Crystal & System & Method & Shortest Ti-Si distance from the solute [Å] & Shortest Ti-Ni distance from the solute [Å] & net atomic charge of the Ti solute (Bader) [e] & Ti solute Voronoi volume [Å3] \\
\hline
Ti_Ni substitution at the CSL Σ5 (310)[001] symmetric tilt boundary in CaF2-structured NiSi$_2$ & preferred segregation site, areal solute density 1/0.92 nm⁻² & r2SCAN & 2.45 & 2.74 & 1.25 & 13.1 \\